Crystal & Space group & Theory & Electron effective mass m* [m_0] \\
\hline
K2AcSbTe4 & P2/m & mBEEF & 0.25 \\
CsRbLi2Cl4 & Amm2 & MS1 & 0.48 \\